crystal; space group; case; method; remark; CBM effective mass [mₑ]; experiment
rhombohedral Mn₅S₄Se; R3m, #160; in the Cd₅S₄Se lattice; PBE; doubtful; 3.10; -
rhombohedral LaYSc₂O₆; R32, #155; -; PBE; -; 0.90; -
monoclinic Mg₄HfSnO₈; P2/m, #10; -; SCAN; -; 0.42; -
α-ferric oxide; -; +4.5% (0001) biaxial strain; r2SCAN; doubtful: the run may have ended in a false, metastable or unconverged electronic or spin state; 3.80; -
triclinic LaBN₂; P1̄, #2; +1.5% (010) biaxial strain; PBEsol; -; 1.35; -
cubic zirconia; -; -; PBE; -; 0.81; -
orthorhombic lithium indium diselenide; -; -; r2SCAN; -; 0.26; -
cubic barium titanate; Pm3̄m, #221; +3% (001) biaxial strain; PBE; -; 0.64; BaTiO3 (P4mm): electron mass 6.5 m_e (n-type)
trigonal Mo₄S₄Se₃Te; P3m1, #156; -; GFN1-xTB (tight binding); doubtful: it relaxed to a cell whose proportions differ from the given one's by over 8%; 0.85; -
GaSBr; -; two-dimensional (2D) nanosheet, ε_biax = +1% in plane; r2SCAN; -; 0.34; -
cubic perovskite lead metastannate; Pm3̄m, #221; in the CaSnO₃ lattice; PBEsol; -; 0.27; -
Mg2GaAl3O8; Cm; -; PBEsol+D3; -; 0.34; -
delafossite ScAgO2; R-3m; -; r2SCAN; -; 0.59; -
tetragonal Cs₂PbGeI₆; P4/mmm, #123; under an applied pressure of 1.5 GPa; PBE; -; 0.14; -
WMo₂S₆; -; two-dimensional (2D) nanosheet, ε_biax = +3.6% in plane; RPBE+SOC; -; 0.35; -
tetragonal Ge₂TiSnO₆; P4mm, #99; -; PBE; -; 0.48; -
trigonal SrAlGeH; P3m1, #156; -; PBE; -; 0.22; -
rhombohedral YScAl₂O₆; R3, #146; -; mBJ; -; 1.89; -
MgZnCo4O8; F-43m; -; PBEsol+U; -; 0.86; -
tetragonal ZnSnO₂; P4mm, #99; -; PBE+D3(BJ); doubtful; 0.32; -
orthorhombic calcium orthostannate; Pbam, #55; in the Ca₂PbO₄ lattice; PBE; -; 0.36; -
cubic aluminum phosphide; -; shear strain of +0.75% between the [110] and [001] directions; PBE+D3; doubtful; 0.32; -
columbite-type tin dioxide; -; under an applied pressure of 6 GPa; PBE; -; 0.18; SnO2 (P42/mnm) at ambient pressure: electron mass 0.3 m_e (density-of-states)
B1 lithium chloride; -; -; PBE+D4; -; 0.46; -
orthorhombic Sr₂ZrHfO₆; Pmm2, #25; -; PBE; -; 0.61; -
rhombohedral In₂SeS; R3m, #160; -; PBE+D3(BJ); -; 0.11; -
GeBiSbTe₄; -; two-dimensional (2D) nanosheet; PBEsol; -; 0.11; -
half-Heusler TiNiSi; -; -; PW91; -; 0.90; -
rhombohedral Mg₂TiSiO₆; R3, #146; -; PBEsol; doubtful; 4.38; -
BiSbTe3; -; sheet, -0.5% biaxial strain in its plane; PBEsol; -; 0.09; -
Sn6SiO8; P63mc; -; mBJ; doubtful; 0.41; -
orthorhombic W₂MoO₉; Cmmm, #65; uniaxial ε_[001] = +1.5%, ε_⊥ = 0; PBEsol; doubtful: the gap is so narrow that the bands may be inverted; 0.22; -